In2AlRhS6 (space group R3) / r2SCANh / calculated bandgap energy: 1.99 eV
La4GdS4Cl (space group C2/m) / HSE06 hybrid DFT / calculated bandgap energy: 0.00 eV
Li5AgAs2 (space group R3m) / r2SCAN+rVV10 / calculated bandgap energy: 1.07 eV
SrLu2ZnO5 (space group Immm) / HSEsol / calculated bandgap energy: 4.12 eV
Sr2GaRuO6 (space group P4/mmm) / r2SCAN meta-GGA / calculated bandgap energy: 1.31 eV
CsAsO3 (space group Pbcm) / r2SCAN meta-GGA / calculated bandgap energy: 3.93 eV
KCuSe (space group P63/mmc) / HSE06 hybrid DFT / calculated bandgap energy: 1.41 eV
LaNCl (space group C2/m) / r2SCAN+rVV10 / calculated bandgap energy: 0.71 eV